compound  space group  case  functional  remark  net moment [μB/atom]  measured
NbMnAs2  P-3m1  ε_biax = -2% in the (0001) plane  GGA-PBEsol  -  0.5  -
CoI2  C2/m  -  HSE06  doubtful: the cell's symmetry or starting geometry may have kept it from a lower structure  0.0  -
Sn7MnHf10  P-31m  -  GGA-PBE  -  0.0  -
tetragonal perovskite RuSrO3  I4/mcm  ε_biax = +0.75% in the (001) plane  PW91  -  0.3  unstrained RuSrO3 (orthorhombic): saturation moment per atom = 0.28 μB (low temperature)
Fe2Y  P63/mmc  ε_biax = +1.5% in the (0001) plane  GGA-PBE  -  1.0  unstrained Fe2Y (Fd-3m): saturation moment per atom = 0.97 μB
NbW2VS8  Pmm2  ε_biax = +0.8% in the (010) plane  r²SCAN+D3(BJ)-ATM  -  0.1  -
CoNiIn  P3m1  -  LDA  -  0.3  -
Ru2BaSrO6  Fm-3m  ε_biax = -4.5% in the (001) plane  GGA-PBEsol  -  0.0  -
DyLiSe2  R-3m  -  GGA-PBE  -  1.2  -
Ga3Mn2Hf3  P63/mcm  -  GGA-PBE  -  0.6  -
TiMoHf2O8  P-42m  -  GGA-PBE  -  0.2  -
MnCdO2  P4/mmm  on the lattice of MgCdO2  SCAN  -  1.2  -